Computed values

With rev-vdW-DF2//r2SCAN+rVV10, we obtain for the reaction H2O(g) → O(surface) + H2(g) on Ge(111), with one H on each top Ge atom, after adsorbing 2.4 O per nm² (1.25 nm² cell) (remark: r2SCAN+rVV10 missed its lab check on metals) a mean reaction energy (from zero up to this coverage) of -0.11 eV. Calculations on the reaction NH2(surface) + HCl(g) → Cl(surface) + NH3(g) on GaN(0001) with a mixed termination of 75% Ga–NH₂ and 25% Ga–NH₃, after Cl replaces 2.9 × 10¹⁴ NH₂ per cm² (surface area of 1.05 nm² per cell) with r2SCAN+rVV10 (remark: not checked against measurements; the polar slab has an unscreened field) yield a mean reaction energy (from zero up to this coverage) of -1.16 eV and a mean reaction energy (from 1.0 per nm² up to this coverage) of -1.07 eV. With HSE06//r2SCAN+rVV10, we obtain for the reaction HBr(g) → HBr(surface, split or whole) on initially bare tetragonal SrTiO3(001), SrO-ended, after adsorbing 2.5 HBr per nm² (1.21 nm² cell) (remark: not checked against measurements) a mean reaction energy (from zero up to this coverage) of -2.42 eV and a mean reaction energy (from 0.8 per nm² up to this coverage) of -2.25 eV. Calculations on the reaction HF(g) → HF(surface, split or whole) on F- and NH-bearing amorphous Si₃N₄, restructured, with 5.2 HF/nm² adsorbed (surface area of 1.16 nm² per cell) with HSE06//r2SCAN+rVV10 (remark: not checked against measurements; a rebuilt layer, which a real surface needn't reach; its edge-sharing tetrahedra may be unusually reactive; one patch of a glass that a learned potential made) yield a mean reaction energy (from zero up to this coverage) of -1.79 eV and a mean reaction energy (from 3.4 per nm² up to this coverage) of -0.93 eV.